First-principles data

An ordered monolayer of the carboxylic acid C5H10O2 (R-COOH → RCOO* + H*, R = butyl, H* on a surface anion) on bare anatase TiO2(101) (3.45 molecules per nm², 2 per cell) was studied in rev-vdW-DF2 (remark: not checked against measurements), where its energy change per molecule on reaction of the gas with the uncoated surface (negative if energy is released) equals -1.54 eV and its areal reaction energy ΔE/A (uncoated surface and gas as reference, ΔE < 0 favorable) equals -5.3 eV/nm².

the first transition state in the aqueous cleavage of the Sn-O bond of Sn(OH)3-OGa(OH)2(H2O) (a cluster model of an oxide of In, Ga, Zn or Sn, such as IGZO or ITO) by HCl (3 further explicit waters, etchant at 1 mol/L, its parts already together, a path on which the metal first binds the new group; at this point: Sn-Cl forms) was studied in B3LYP-D4/C-PCM, where its r(Sn–O_leaving) equals 1.963 angstrom, its modulus of the imaginary frequency ω_i equals 65 cm^-1, its length of the partially formed Sn-Cl bond equals 3.149 angstrom and its forming bond–leaving group bond angle equals 80 °.

Within DFT (PBEsol), the W_C defect in 3C-SiC (space group F4̄3m, No. 216) (defect charge +2, W relaxes away from the ideal site) (remark: from a small supercell, whose images affect the defect strongly) is found to have a distance r(W–Si) to the 3 nearest Si atoms adjacent to W or to its site before relaxation of 2.28 angstrom, a k_stretch(W–Si) for the 3 nearest Si neighbouring W or its starting site of 18.5 eV/Å², a distance r(W–C) to the 3 nearest C atoms adjacent to W or to its site before relaxation of 2.33 angstrom, a k_stretch(W–C) for the 3 nearest C neighbouring W or its starting site of 5.5 eV/Å², a tungsten–silicon separation for the 4th closest Si in the combined coordination environment of W and its unrelaxed site of 2.69 angstrom and a radial force constant for the 4th shortest W–Si contact (counting Si atoms neighbouring W or its unrelaxed site) of 3.9 eV/Å².

Within r2SCAN meta-GGA, an O vacancy near the interface of orthorhombic Hf0.5Zr0.5O2(100) on amorphous SiO2 (4.5 Å into the orthorhombic Hf0.5Zr0.5O2 from interface 1, at a site bonded to 2 Hf + 1 Zr) (remark: one site in one model; shallow levels aren't counted) is found to have a stable charge state with the Fermi level at the VBM of orthorhombic Hf₀.₅Zr₀.₅O₂ of 2 e and a thermodynamically stable charge state at E_F = E_CBM of orthorhombic Hf₀.₅Zr₀.₅O₂ of 0.00 e.

the gas-phase reaction ZrBr2 → ZrBr + Br was studied in CCSD(T)//PBE0-D3(BJ) (remark: not checked against measurements; a ground state's spin is unsure; spin-orbit coupling is treated only roughly), where its bond dissociation enthalpy (BDE) at 298 K equals 465.6 kJ/mol.

Within optB88-vdW//rev-vdW-DF2, the MoOBr₂/Mo(111) adsorption system (remark: the same calculation in rev-vdW-DF2 missed its lab check) is found to have a surface binding energy of the adsorbate, E_b (negative if bound) of -6.55 eV and an E_form using solid Mo and HBr, H₂O and H₂ gases as references of -5.93 eV.

a slab model of the tetragonal ZrO₂ (100) surface (P42/nmc, free-standing, 8 cation layers) (3 O replaced with 3 NH per face per 37 Å² surface unit cell, indices based on a 3.6 × 3.6 × 5.2 Å unit cell) was studied in r²SCAN+rVV10 (remark: not checked against measurements; it may have no barrier to the lower form; sensitive to the arrangement of H; only metastable), where its mean cation–anion bond length in cation layer 7 (numbered from the higher-vacuum-level side) equals 2.170 angstrom and its mean cation–anion bond length in cation layer 8 (numbered from the higher-vacuum-level side) equals 2.156 angstrom.

Within transition-state theory on ωB97M-V//r²SCAN+rVV10, H2 adsorbed on methylated amorphous SiO2 (a model of SiOCH), with 2.8 Si-CH3 and 1.4 OH per nm², carrying the product of O-H* + Ru(C6H6)(chd) → O-Ru(C6H6)(chd·H)* (1.45 nm² cell, gas at 10 Pa) (remark: not checked against measurements; one patch of a glass that a learned potential made; the slab may have a lower form) is found to have a log10 of the equilibrium fractional coverage by the intact molecule at 250 °C, ignoring reactions of -7.7.